Simulation summary

Calculations on Pd4Y3Sr [Cm, no. 8] with optB88-vdW (remark: doubtful: it includes the strain energy of another functional's geometry) yield an YPd–SrPd mixing energy (Cmcm endmembers as reference) of 36.26 meV atom⁻¹.